First-principles data

Q: What does rev-vdW-DF2 give for SiCl4 adsorbed on Si-terminated NiSi2(111) precovered with 2.6 Me-amd per nm² (1.54 nm² cell, Me-amd: N,N'-dimethylacetamidinate)?
A: The longest Cl-Si bond length in the adsorbate is 2.07 Å.

Task: estimate the rev-vdW-DF2 result for SiCl4 adsorbed on Si-terminated C54-TiSi2(111) precovered with 8.8 Si per nm² (1.36 nm² cell).
Answer: longest Cl-Si bond length in the adsorbate 2.04 Å

Q: What does rev-vdW-DF2 give for SiH2Cl2 on the Co/Si-terminated (100) surface of CoSi at an initial Cl coverage of 8.5 atoms nm⁻² (supercell area of 1.17 nm²) (remark: the surface itself rearranges; it may split as it lands)?
A: The longest Cl-Si bond length in the adsorbate is 2.06 Å and the Si–H bond length in the adsorbate is 1.48 Å.

Task: estimate the rev-vdW-DF2 result for SiHCl3* on Si-terminated t-WSi2(112).
Answer: longest Cl-Si bond length in the adsorbate 2.05 Å and Si–H bond length in the adsorbate 1.48 Å